Computed values

Compound	Method	Remark	Thermochemical threshold energy at 0 K [eV]
gas-phase electron-impact dissociative ionization ZnBrI + e⁻ → I⁺ + ZnBr + 2e⁻	ωB97M-V//ωB97X-D3(BJ)	not checked against measurements	13.49
gas-phase dissociative ionization e⁻ + Rh(allyl)(CO)3 → Rh(CO)3⁺ + allyl + 2 e⁻	PBE0-D3(BJ)//ωB97X-D3(BJ)	not checked against measurements	9.72